Computed values

| compound | symmetry | case | method | remark | result | measured |
|---|---|---|---|---|---|---|
| rhombohedral ordered Ta0.75Nb0.25Se2 | R3m | - | rev-vdW-DF2 | doubtful: the cells may differ in a second way, such as a distortion that only some of them made, so their differences needn't come from the stated change | density of states within about 0.4 eV of the Fermi level 0.667 states/eV per atom; energy of mixing from TaSe2 and NbSe2 in the R3m structure -1.573 meV/atom | - |
| tetragonal VRu2Zn | P4/mmm | - | r2SCAN meta-GGA | - | density of states within about 0.4 eV of the Fermi level 0.658 states/eV per atom | - |
| orthorhombic NbW6Mo | Cmmm | Nb-site Ta, 1/4 substitution | HSE06 hybrid DFT | - | density of states within about 0.4 eV of the Fermi level 0.315 states/eV per atom | - |
| Ta2Mo2CN | P-3m1 | O substituting for C, 1 in 4 | vdW-DF3-opt1 | - | density of states within about 0.4 eV of the Fermi level 0.613 states/eV per atom | - |
| orthorhombic Mg6In2Ga | Immm | - | r2SCAN meta-GGA | - | density of states within about 0.4 eV of the Fermi level 0.331 states/eV per atom; energy of mixing from Mg8Ga and In8Ga in the I4/mmm structure -86.74 meV/atom | - |
| rock-salt PuSb | - | - | HSE06 hybrid DFT | - | density of states within about 0.4 eV of the Fermi level 1.361 states/eV per atom; spin polarisation near the Fermi level 85.67 %; largest spin moment on one atom 5.008 μB | ordered moment = 0.75 μB (NaCl type, for Pu, ferromagnetic phase) |
| RuNi3Si8 | Fmmm | neutral Ni interstitial, 24-atom cell | r2SCAN meta-GGA | - | density of states within about 0.4 eV of the Fermi level 0.213 states/eV per atom | - |
| tetragonal Ta2Au | P4/nmm | - | optPBE-vdW | - | density of states within about 0.4 eV of the Fermi level 0.713 states/eV per atom | - |